PBEsol gives BaLaHf2O5 [P4/mmm] a V/N of 15 Å3/atom. r2SCAN+rVV10 gives MgIn3 [No. 139] (in the TiIn3 lattice) a density of states within about 0.2 eV of the Fermi energy of 0.345 states/eV per atom and an average electron speed at the Fermi level of 14.32 10⁵ m/s. PBEsol0 predicts that Rb3BAs2 [No. 15] (at 1.5 gigapascals) has a calculated smallest valence-to-conduction band gap at the same k-point of 3.058 eV. rVV10 predicts that Hf3Te2 [I4/mmm] (+4.5% uniaxial strain along [100], other dimensions held) has a lowest optical phonon frequency at Γ (imaginary shown as negative) of 53.28 cm-1. PBEsol+DMFT predicts that Ba3SrCu2O4Se2 [I4mm] has a calculated E_gap of 0.0 eV. EAM (force field) predicts that Ta3Mo4 [No. 166] has a V/N of 17 Å3/atom. r2SCAN predicts that B3N2P [I-4m2] (at 5 GPa) has a lattice constant a of 2.768 Å, a length of lattice vector c of 11.80 Å, a density ρ of 3.358 g/cm^3, a mean nearest-neighbour distance of 1.666 Å, a shortest N nearest-neighbour distance of 1.626 Å and a longest N–neighbour distance in the first coordination sphere of 1.631 Å. HSE06 gives MgCN2 (magnesium cyanamide) [No. 62] (at 6 gigapascals) a calculated smallest valence-to-conduction band gap at the same k-point of 5.762 eV. r2SCAN+D3(BJ) gives 3R-niobium disulphide [No. 160] (+1% isotropic strain within the (0001) plane) a lowest optical phonon frequency at Γ (imaginary shown as negative) of 214.4 cm-1. PET-OMat-S (machine-learned potential) predicts that Zr2TiRh [No. 123] has an incompressibility of 121 GPa. r2SCAN predicts that Si2CGe [No. 122] (-2.25% isotropic strain within the (001) plane) has a calculated E_gap of 0.8 eV. BEEF-vdW gives TaNbMo [I4/mmm] a ΔHf of -0.1 eV/atom.